* reactant complex of the gas-phase abstraction Rh(EtCp)(chd) + Br → Rh(cyclo[C(CHCH3)CHCHCHCH])(chd) + HBr, doublet; chd: 1,3-cyclohexadiene: ωB97X-D3(BJ) d(C–H) for the bond broken by the reaction 1.10 Å, Mayer bond order (MBO) of the C–H bond cleaved during the reaction 0.93, d(Br–H) for the bond formed by the reaction 3.12 Å, MBO(Br–H) for the bond formed during the reaction 0.00
* amorphous In-Ga-Zn oxide (In:Ga:Zn = 2:3:1), In atom (bonded to 7 O; to 6 O without the defect; 3.23 Å from the defect) at interstitial H (charge -1; as a hydroxyl; nearest metals Ga at 2.5 Å, In at 2.6 Å, In at 2.7 Å, In at 3.0 Å and In at 3.2 Å): LAK on r2SCAN geometries (remark: such values missed their lab check, which had only other elements; a learned potential made the glass; it may ionize in a larger cell; metals trap two of the electrons, and in HSE06 such forms are almost never as stable as charge +1; the sign means little, as η is near 1) ¹¹⁵In quadrupolar coupling constant C_Q 199 MHz
* amorphous indium-gallium oxide (1:2 In:Ga), O atom (bonded to 2 In and 2 Ga at 1.91 to 2.58 Å), quenched structure 4, no defects: HSE06 on r2SCAN geometries (remark: such values missed their lab check; a learned potential made the glass) ¹⁷O quadrupolar coupling constant C_Q 3.23 MHz
* bare Mo(110) surface, band of the antisymmetric N-C stretch of CH3 bonded to N (mixed with the rock of CH3 bonded to N; one mode per cell) at the reacting site before the step NMe2* + H* → HNMe2 (earlier: HNMe2 dissociates at a bond to H), 1.1 nm² per periodic cell: GGA-PBEsol (remark: such values missed their lab check in r2SCAN+rVV10) wave number (harmonic) 1102 cm-1
* hydroxylated α-Al₂O₃(0001) surface with 15.3 nm⁻² of bridging OH, reaction O-H* + O-Zn(OH)* → (O)2Zn* + H2O (condensation; following O-H* + ZnMe2 → O-ZnMe* + CH4 and then O-ZnMe* + H2O → O-Zn(OH)* + CH4; the grafted Zn is bonded to one O and two OH of the surface), A_cell = 1.37 nm²: HSE06-D3(BJ)//r2SCAN+rVV10 (remark: not checked against measurements) reaction energy to the separated products 2.29 eV, ΔE_rxn to the separated products at the best site found 1.01 eV, E_adsorbed products − E_reactants, before desorption 1.01 eV, energy of desorption of the volatile reaction product 1.28 eV
* gaseous Sn(allyl)Cl3, name: (allyl)trichlorotin: G0W0@ωB97X-D3(BJ)//ωB97X-D3(BJ) (remark: not checked against measurements) binding energy of the occupied level numbered 2 from the HOMO, degenerate sets counted once 11.9 eV, binding energy of the occupied level numbered 3 from the HOMO, degenerate sets counted once 12.2 eV, binding energy of the occupied level numbered 4 from the HOMO, degenerate sets counted once 13.3 eV, binding energy of the occupied level numbered 5 from the HOMO, degenerate sets counted once 13.5 eV, binding energy of the occupied level numbered 6 from the HOMO, degenerate sets counted once 13.6 eV, binding energy of the occupied level numbered 7 from the HOMO, degenerate sets counted once 14.5 eV
* cubic Sc₂O₃, F replacing O (FO), overall spin moment 0 μB when the defect charge is +1, 1 μB when it is 0: HSE (remark: such values missed their lab check) E_rel (q = +1, from the q = 0 geometry) 1.33 eV, Huang–Rhys factor S for relaxation in charge state +1 from the geometry of charge state 0 27, 1D effective phonon energy ħΩ, charge +1, +1/0 CCD 44 meV, 1D effective phonon energy ħΩ, charge 0, +1/0 CCD 41 meV, PL FWHM (0 K, hole capture, initial charge 0) 0.63 eV
* S_C–H complex near the SiO₂/4H-SiC(11-20) interface, 2.2 Å on the 4H-SiC side of interface 1: r²SCAN (remark: one site in one model; one charge is only metastable; includes a wider rearrangement of the stack; the same calculation in HSE06 missed its lab check) (+2/+1) charge transition level above the VBM of 4H-SiC -0.15 eV
* amorphous 3:2:1 indium-gallium-zinc oxide, O atom (bonded to 3 In; 3.22 Å from the defect) at an O vacancy (charge 0; the missing O was bonded to 3 In and 1 Ga; nearest metals In at 1.9 Å, In at 2.1 Å, In at 2.4 Å, Ga at 2.4 Å and Ga at 3.7 Å): r²SCAN (remark: not checked against measurements; a learned potential made the glass; it may ionize in a larger cell; with the core hole its sign may differ) O 1s XPS binding energy shift (initial-state approximation) referenced to the mean of all O sites in the defect-free film -1.16 eV, initial-state contribution to the O 1s binding energy shift, referenced to the same atom with no defect present 0.00 eV
* CH₃CH₂I* decomposition to C₂H₅* and I* on the (0001) face of ruthenium carrying 2.5 acetylacetonate groups per square nanometer, 1.59 nm² cell, acac: acetylacetonate: r2SCAN+rVV10//rev-vdW-DF2 (remark: not checked against measurements) energy of reaction with all species adsorbed separately -0.85 eV
* monoclinic ZrO₂, C–La complex (CO–LaZr), charge 0, at a 4-fold site of O, C1 symmetry, local vibrational mode: the highest of 2, mainly a stretch of O-C: HSE06 at r2SCAN's lattice (remark: its lab check passed, but had no case like this) wave number within the harmonic approximation 1106 cm-1
* GeS₂ (amorphous), reaction Ge-S + H2S → Ge-SH + H-S of one molecule with one Ge-S bond, product of attack on a representative 2.21 Å Ge–S bond, attacked Ge initially coordinated by 4 S, leaving S by 2 Ge at 98° to that bond: r2SCAN+rVV10 (remark: a learned potential made the glass) Bader effective charge of the Ge being attacked 1.34 e, net atomic charge of the leaving S from Bader analysis -0.31 e, AIM charge on the sulfur atom from the reactant molecule -0.32 e, Bader charge q(H) of the transferred atom -0.02 e